Computed values

1. diffusion of the interstitial H along the Σ3 (112)[1-10] symmetric tilt grain boundary in rock-salt TiN: r2SCAN meta-GGA (remark: not checked against measurements) E_segr vs the same defect in bulk TiN (<0 = bound) -2.79 eV